r2SCAN meta-GGA run on Pt in Cu finished: dγ_SF/dc = 1.49 mJ/m² per at.%, SFE of the pure metal = 51.1 mJ/m², excess volume per solute atom = 4.86 Å^3
r2SCAN meta-GGA run on As in Cu finished: dγ_SF/dc = -7.83 mJ/m² per at.%, SFE of the pure metal = 51.1 mJ/m², excess volume per solute atom = 5.12 Å^3
r2SCAN meta-GGA run on copper containing dissolved niobium finished: dγ_SF/dc = -1.70 mJ/m² per at.%, SFE of the pure metal = 51.1 mJ/m², excess volume per solute atom = 8.15 Å^3